Computed values

Ag2CuNi3O6 (space group C2/m)
functional: DFT-LDA
remark: doubtful: it includes the strain energy of another functional's geometry
mixing energy relative to CuNiO2 and AgNiO2 in the C2/m structure: 42.38 meV/atom

HgMgP4Sn2 (space group I-4)
functional: DFT-LDA
formation energy from the elements: -0.2 eV per atom

S2Se4Zr3 (space group P3m1)
functional: rVV10
average volume per atom: 25 Å³/atom

Br6GaGeRb (space group P312)
functional: GGA-PBEsol
second-order elastic constant C33: 13.18 GPa
second-order elastic constant C44: 5.48 GPa
Poisson's ratio (Voigt–Reuss–Hill average): 0.347
longitudinal wave velocity of the polycrystalline aggregate: 2.305 km/s
aggregate shear-wave velocity V_S: 1.116 km/s
Debye characteristic temperature from elastic data: 114.3 K

GeC (space group P42/mnm)
functional: HSE
computed bandgap: 3.0 eV

As2Al2N3P (space group Pmm2)
functional: PET-OMAD-S (machine-learned potential)
formation energy from the elements: -0.1 eV per atom

AsCa4ClSe2 (space group I4/mmm)
functional: GGA-PBEsol
wavenumber of the lowest-lying optical phonon at the Brillouin zone centre (negative if imaginary): 84.74 cm⁻¹

BiSSb3Te5 (space group R3m)
functional: DFT-LDA
computed minimum direct band gap: 0.169 eV

SSe2Sr3 (space group P-3m1), [1-100] axis strained uniaxially by +0.5%
functional: optB86b-vdW
strain energy per atom: 0.131 meV/atom
uniaxial stress σ (positive in tension): 0.332 GPa

CoNi4Pt (space group P2/m)
functional: r²SCAN
magnetic moment per atom: 0.9 μB/atom

NaAgYInI6 (space group R3), +1% biaxial strain in the (0001) plane
functional: PET-MAD-S 1.6 (machine-learned potential)
wavenumber of the lowest-lying optical phonon at the Brillouin zone centre (negative if imaginary): 30.57 cm⁻¹

L12 AlNi3, +3.6% (110) biaxial strain, out-of-plane dimension fixed
functional: r²SCAN
magnetic moment per atom: 0.2 μB/atom
lab value: unstrained AlNi3 (Pm-3m): saturation moment per atom 0.0563 μB (magnetization measurement)

A15 Nb3Pt (space group Pm-3n)
functional: HSE
remark: doubtful: it includes the strain energy of another functional's geometry
formation energy from the elements: -0.5 eV per atom

Al4AsP2Sb (space group Pmm2)
functional: GGA-PBEsol
formation energy from the elements: -0.4 eV per atom

PdSeTe (space group P21/c)
functional: rVV10
wavenumber of the lowest-lying optical phonon at the Brillouin zone centre (negative if imaginary): 51.43 cm⁻¹

F6NO2P (space group Cmmm)
functional: mBJ
computed minimum direct band gap: 4.257 eV